DFT results

According to r2SCAN+rVV10, the band of the twist of CH2 bonded to C and Ru (mixed with the rock of CH2 bonded to C and Ru; 2 modes per cell) at the reacting site after the step Ru(dmbd)(CO)3 → Ru(dmbd)(CO)2* + CO* (dmbd = 2,3-dimethylbutadiene) on uncovered (110) face of tungsten (1.1 nm² cell) (remark: such values missed their lab check in r2SCAN+rVV10; the product may have lower forms) has a harmonic wavenumber of the lowest mode in the band of 758 cm⁻¹ and an ω_harm (highest mode of the band) of 780 cm⁻¹.
According to r2SCAN+rVV10 on r2SCAN geometries, an added nickel atom in amorphous SiOₓ at x = 1.75 (mean over cells' lowest sites) (remark: not checked against measurements; the glass is a bond-switching model; charge or spin leaves the guest in some cells; an electronic state is unsure; inside a band) has an E(+3/+2) - E_VBM of -0.95 eV.
At the r2SCAN+rVV10 level, a shorted capacitor of wurtzite Zn0.67Mg0.33O (0001) between Si-ended CoSi2(111) electrodes (8 cation planes thick, ordered alloy with zigzag chains of the rarer cation, fluorite-type CoSi2 strained to fit the film, single domain, at the interface that the polarization points away from) (remark: not checked against measurements; an electrode reconstructed; an interface reacted) shows a N_contacts/A for Mg(film)–Co(electrode) of 1.2 per nm², a minimum distance between Mg in the film and Co in the electrode of 3.12 angstrom and an average Mg–Co contact length (Mg in the film, Co in the electrode) of 3.12 angstrom.
At the r2SCAN on r2SCAN+rVV10 geometries level, reacted HCl (split into Cl (on Si) and H (on C)) on bare 4H-SiC(112̄0) (coverage 0.93 per nm²) (remark: other products may be lower) shows an adsorbate-induced VL shift vs. the surface before adsorption of 0.10 eV.